First-principles data

| Compound | Space group | System | Functional | Remark | Result |
|---|---|---|---|---|---|
| monoclinic SnSi2Ge3 | Cm | (010)-oriented surface, 4.0 Å film, hydrogen-capped | PBE | - | E_vac − E_CBM 2.67 eV |
| orthorhombic SnSi2CGe2 | Imm2 | - | PET-MAD-S 1.6 (machine-learned potential) | - | volume 19.0 Å³/atom |
| NiPtAl14 | Cmmm | - | PBEsol | - | bulk modulus 105 GPa |
| monoclinic In3GaP3As | Cm | zinc on the indium site (site 2 of 3), 1 in 12 | r2SCAN+D3(BJ) | - | calculated largest spacing between adjacent energy levels near the Fermi level 0.975 eV; calculated HOMO-LUMO energy gap ΔE_HL 0.000 eV |
| Ti2CuAl | Pmmm | (110) surface, 6.9 Å film | rev-vdW-DF2 | - | electron work function 4.39 eV |
| monoclinic Ge18SnSi | Cm | - | GFN1-xTB (tight binding) | - | volume 24.6 Å³/atom |
| cubic lead zirconate | Pm-3m | - | HSE06 | - | calculated energy gap 3.48 eV |
| orthorhombic GeAsSe | Pnna | - | LDA | - | E_form -0.13 eV/atom |
| orthorhombic Fe2CoCu | Pmmm | - | SevenNet-0 (machine-learned potential) | doubtful: it relaxed to a cell whose proportions differ from the given one's by over 8% | bulk modulus 167 GPa |
| LiPt | - | (11-20)-cut slab, about 8 Å thick | HSE06 | doubtful: this k-mesh is coarse for a metal | electron work function 3.98 eV |
| monoclinic Sb4Se3STe2 | Pm | - | PBE+D3(BJ) | - | volume 27.4 Å³/atom |
| monoclinic Mg5CdO6 | C2/m | (100)-oriented surface, 9.2 Å film | MACE-MPA-0 (machine-learned potential) | - | E_surf 2.06 J/m² |